## the aqueous cleavage of the Si-O bond of Si(CH=CH2)(OH)2-OSiH3 (a cluster model of a low-k film or a silane's monolayer) by HF with H3O⁺, 3 further explicit waters, etchant at 1 mol/L, its parts already together, associative path
ωB97M-V/C-PCM//B3LYP-D4 results
remark: this method missed its lab check
ΔGRC relative to isolated reactants (T = 25 °C): 14.8 kJ/mol
Gibbs free energy of the first transition state (Si-F bond formation and H transfer) relative to the separated reactants at 25 °C: 78.3 kJ/mol
G(first intermediate, adduct) − G(separated reactants) at 25 °C: 50.3 kJ/mol
TS2 free energy referenced to the free reactants (H-transfer step, T = 25 °C): 47.2 kJ/mol
ΔG of the second intermediate vs. separated reactants (adduct, 25 °C): 38.4 kJ/mol
G(product complex) − G(separated reactants) at 25 °C: 15.1 kJ/mol

## the aqueous oxidation of the Ge-Si bond of Ge(OH)3-SiH3 (a cluster model of SiGe) by peracetic acid, 3 further explicit waters, etchant at 1 mol/L, multistep oxidation
r2SCAN-D4/SMD//B3LYP-D4 results
remark: this method missed its lab check
ΔGRC relative to isolated reactants (T = 25 °C): 18.0 kJ/mol
G(TS1) − ΣG(isolated reactants) at 25 °C (Si–O bond formation and 2 H transfers): 61.8 kJ/mol
relative Gibbs free energy of Int1 (bond unbroken, 25 °C, separated reactants = 0): 58.7 kJ/mol
TS2 free energy referenced to the free reactants (H-transfer step, T = 25 °C): 55.9 kJ/mol
Gibbs energy of the second intermediate relative to the separated reactants (with the bond whole, 25 °C): 60.6 kJ/mol
Gibbs energy of the third intermediate relative to the separated reactants (with the bond broken and nothing in its place, 25 °C): 11.8 kJ/mol

## the aqueous cleavage of the Si-O bond of Si(OSiH3)F2-OSiH3 (a cluster model of SiO2) by HO2⁻ (keeping its O-O bond), 3 further explicit waters, etchant at 1 mol/L, associative path
LC-ωPBE-D3(BJ)/SMD//B3LYP-D4 results
remark: this method missed its lab check
ΔGRC relative to isolated reactants (T = 25 °C): 26.8 kJ/mol
G(first intermediate, adduct) − G(separated reactants) at 25 °C: -27.9 kJ/mol
ΔG‡(TS2) with respect to the separated reactants for Si–O bond formation at 25 °C: -2.6 kJ/mol
ΔG of the second intermediate vs. separated reactants (adduct, 25 °C): -5.1 kJ/mol
G(TS3, 3 H transfers) − ΣG(isolated reactants) at 25 °C: 24.3 kJ/mol
relative free energy ΔG of the adduct INT3 at 25 °C with the separated reactants as reference: 10.2 kJ/mol

## oxidation of the silicon model compound Si(SiH₃)(OH)₂–H at the Si–H bond with HO₂⁻ in water, extra explicit H2O: 3, etchant: 1 mol/L, reaction type: multistep oxidation
ωB97M-V/SMD//B3LYP-D4 results
remark: this method missed its lab check
ΔGRC relative to isolated reactants (T = 25 °C): -16.0 kJ/mol
free energy of the Si–O bond-forming transition state TS1 relative to the isolated reactants at 25 °C: 13.5 kJ/mol
Gibbs energy of the addition intermediate at 25 °C measured from the isolated reactants: -4.9 kJ/mol
ΔG(TS2) vs. separated reactants (O–H formation, Si–H and O–O scission, H transfer, 25 °C): 48.0 kJ/mol
G(product complex) − G(separated reactants) at 25 °C: -460.2 kJ/mol